Calculated properties

InGa₂Al₂P₅ (Cm), V_P⁰ center (next to 1 Al, 2 Ga and 1 In), 30-atom simulation cell by r2SCAN+D4 => computed largest gap near EF 0.790 eV, computed energy gap between occupied and unoccupied states 0.000 eV
Cs₂ThBrI₅ (I4mm) by DFT-HSE06 => computed largest gap near EF 4.041 eV, computed energy gap between occupied and unoccupied states 4.041 eV